DFT results

When a silver(110) [Fm-3m]/barium titanate (110) [P4mm] junction, coincidence cell 2 is calculated with r2SCAN+rVV10, the shortest interatomic distance across the interface is 2.32 angstrom and the interface dipole (ID) is 0.565 eV.

We ran r2SCAN+rVV10 on a Sc3InN(110) [Pm-3m]/silicon nitride (10-10) [P31c] junction (remark: this method failed a lab check: work of separation) and found that its work of interfacial separation is 3.22 J/m².

When P6/mmm CoSn(10-10) on Pca21 Bi2MoO6(110) is calculated with r2SCAN+rVV10 with HSE06 band edges (remark: this method failed a lab check: a barrier's change between two metals on one substrate), the φBn is 0.271 eV and the φBp is 2.77 eV.

When a Hf3AlN(001) [Cmcm]/bismuth tantalate (010) [Pnna] junction is calculated with r2SCAN+rVV10 (remark: this method failed a lab check: work of separation), the work of interfacial separation is 2.83 J/m².

When the Cs2PtC2(10-10) [P-3m1]/manganese telluride (10-12) [P6_3/mmc] interface is calculated with r2SCAN+rVV10 with HSE06 band edges, the valence band offset (Cs2PtC2 relative to MnTe) is 0.987 eV and the conduction band offset (Cs2PtC2 relative to MnTe) is 1.44 eV.

When the zinc metatitanate (0001) [R-3]/strontium oxide (100) [Fm-3m] interface is calculated with r2SCAN+rVV10 with HSE06 band edges, the valence band offset (ZnTiO3 relative to SrO) is -1.83 eV and the conduction band offset (ZnTiO3 relative to SrO) is -1.84 eV.

We ran r2SCAN+rVV10 with HSE06 band edges on barium titanate (11-20) [R3m] contacted by tantalum(110) [Im-3m] (remark: this method failed a lab check: a barrier's change between two metals on one substrate) and found that its φBn is 0.245 eV and its φBp is 3.42 eV.

When a Zr3AlN(001) [Cmcm]/tungsten(110) [Im-3m] junction is calculated with r2SCAN+rVV10, the work of interfacial separation is 4.27 J/m², the shortest interatomic distance across the interface is 2.58 angstrom and the ΔΦ (Zr3AlN relative to W) is -1.01 eV.